Within r2SCAN+D3(BJ), TaNb3Se2 (P4mm) is found to have a density ρ of 9.126 g/cc, an avg. NN distance rNN of 2.710 angstrom, an avg. distance from Ta to its 13 NNs of 3.008 angstrom and an avg. distance from Nb to its 13 NNs of 2.998 angstrom. AlHF2 (C2/c) was studied in r²SCAN, where its density ρ equals 2.699 g/cc, its avg. NN distance rNN equals 1.741 angstrom, its unit-cell parameter a equals 8.107 angstrom, its lattice parameter b equals 4.933 angstrom, its c equals 5.035 angstrom and its ∠(a, c) of the conventional cell equals 126.2 deg. Mg₂Si₂As₃P (C2) was studied in r²SCAN, where its density ρ equals 3.299 g/cc, its avg. NN distance rNN equals 2.368 angstrom, its unit-cell parameter a equals 12.02 angstrom, its lattice parameter b equals 5.881 angstrom, its c equals 5.842 angstrom and its ∠(a, c) of the conventional cell equals 118.5 deg. Within r²SCAN, Co₂Ge₂Si (P3̄m1) is found to have a density ρ of 7.534 g/cc, an avg. NN distance rNN of 2.388 angstrom, a unit-cell parameter a of 3.922 angstrom, a c of 4.818 angstrom and an average distance from the Ge site to its 11 nearest neighbors of 2.612 angstrom. Within r²SCAN, CuGaC₄P₃N (R3m) is found to have a density ρ of 1.824 g/cc, an avg. NN distance rNN of 1.543 angstrom, a unit-cell parameter a of 9.509 angstrom, a c of 10.05 angstrom, a mean nearest-neighbour distance of N of 1.154 angstrom and a mean nearest-neighbour distance of P of 1.545 angstrom. MgZrCu (P4/nmm) was studied in r²SCAN, where its density ρ equals 5.320 g/cc, its avg. NN distance rNN equals 2.770 angstrom, its unit-cell parameter a equals 3.204 angstrom, its c equals 10.89 angstrom and its average distance from the Cu site to its 12 nearest neighbors equals 2.925 angstrom. GaIn₃PAs₃ (Pmm2) was studied in HSE, where its density ρ equals 5.293 g/cc, its avg. NN distance rNN equals 2.525 angstrom, its unit-cell parameter a equals 4.193 angstrom, its lattice parameter b equals 8.437 angstrom, its c equals 5.940 angstrom and its avg. distance from In to its 4 NNs equals 2.616 angstrom. MgHfPtZn (F4̄3m) ((001) plane strained biaxially by -1.5%) was studied in r²SCAN, where its density ρ equals 11.48 g/cc, its avg. NN distance rNN equals 2.793 angstrom, its d_min(Hf–first shell) equals 2.793 angstrom, its longest center-to-vertex distance in the Hf coordination polyhedron equals 2.793 angstrom and its ε⊥ (normal to the (001) plane) equals 2.309 %. Within HSE06+D3, AgInP2Se5S (P1) is found to have a density ρ of 4.737 g/cc, an avg. NN distance rNN of 2.263 angstrom, a unit-cell parameter a of 6.414 angstrom, a lattice parameter b of 6.443 angstrom, a c of 7.239 angstrom and an average distance from the In site to its 6 nearest neighbors of 2.744 angstrom. Within r²SCAN, Mg₆ZnCd₃ (Cm) is found to have a density ρ of 4.208 g/cc, an avg. NN distance rNN of 2.791 angstrom, a unit-cell parameter a of 7.414 angstrom, a lattice parameter b of 8.039 angstrom, a c of 7.411 angstrom and a ∠(a, c) of the conventional cell of 101.5 deg. Within r²SCAN, Zr8Sn3Ge (I4mm) is found to have a density ρ of 7.186 g/cc, an avg. NN distance rNN of 2.901 angstrom, a unit-cell parameter a of 5.791 angstrom, a c of 15.97 angstrom, an avg. distance from Ge to its 9 NNs of 2.943 angstrom and an avg. distance from Sn to its 9 NNs of 2.994 angstrom. TaRh5 (P-62m) was studied in r²SCAN, where its density ρ equals 13.50 g/cc, its avg. NN distance rNN equals 2.690 angstrom, its unit-cell parameter a equals 4.761 angstrom, its c equals 4.359 angstrom and its average distance from the Rh site to its 12 nearest neighbors equals 2.720 angstrom. Within r2SCAN+D3(BJ), InAlO3 (C2/m) is found to have a density ρ of 5.511 g/cc, an avg. NN distance rNN of 1.841 angstrom, a unit-cell parameter a of 12.14 angstrom, a lattice parameter b of 3.143 angstrom, a c of 6.091 angstrom and a ∠(a, c) of the conventional cell of 100.2 deg. Within r²SCAN, Y₆PO₁₂ (R3̄) is found to have a density ρ of 5.140 g/cc, an avg. NN distance rNN of 2.009 angstrom, a unit-cell parameter a of 9.611 angstrom, a c of 9.164 angstrom and an average distance from the P site to its 6 nearest neighbors of 1.749 angstrom. AlGaN2 (Pmc21) was studied in r²SCAN, where its density ρ equals 4.756 g/cc, its avg. NN distance rNN equals 1.902 angstrom, its avg. distance from Al to its 4 NNs equals 1.891 angstrom and its avg. distance from Ga to its 4 NNs equals 1.949 angstrom. Within r²SCAN, CoNi2Al (R-3m) is found to have a density ρ of 7.429 g/cc, an avg. NN distance rNN of 2.476 angstrom, a unit-cell parameter a of 2.573 angstrom, a c of 23.77 angstrom and an average distance from the Al site to its 12 nearest neighbors of 2.524 angstrom.